W<sub>3</sub>Se<sub>2</sub>Te<sub>4</sub> in No. 187, Br<sub>Se</sub>, 1 in 8
functional: r²SCAN+rVV10
calculated energy gap between occupied and unoccupied states: 0.000 eV